Calculated properties

Sc2GaF9 in P-3m1 was studied in DFT (LDA) (remark: doubtful: it includes the strain energy of another functional's geometry), where its energy of mixing from ScF3 and GaF3 in the Pm-3m structure equals -12.49 meV/atom.